Computed values

formula  theory  remark  result
amorphous In7Se69Te24  r²SCAN+rVV10  a learned potential made the glass  density 4.89 g/cm³
Hf₁₈.₄Ta₉.₅Si₃.₈O₆₈.₃ glass  r²SCAN+rVV10  a learned potential made the glass  density 7.92 g/cm³
amorphous Ge32Si10Te36.5Se21.5  a learned potential  -  density 4.686 g/cm³; total atomic number density 31.487 atoms/nm³; average number of nearest neighbors per atom 2.874
Al₂₅P₁₀.₇O₆₄.₃ glass  r²SCAN+rVV10  a learned potential made the glass  density 2.87 g/cm³